DFT results

According to DFT-r2SCAN, BaGaGe [P63/mmc, #194] has a modulus of elasticity in shear of 37 GPa and a Young's modulus of 87 GPa.
According to r2SCAN+rVV10, Cu2SO4 [Fddd, #70] has a modulus of elasticity in shear of 24 GPa and a Young's modulus of 66 GPa.
At the r2SCAN+rVV10 level, CuGePS [Pca21] shows a modulus of elasticity in shear of 47 GPa and a Young's modulus of 119 GPa.
According to r2SCAN+rVV10, orthorhombic perovskite ZnGeO3 has a modulus of elasticity in shear of 120 GPa and a Young's modulus of 308 GPa.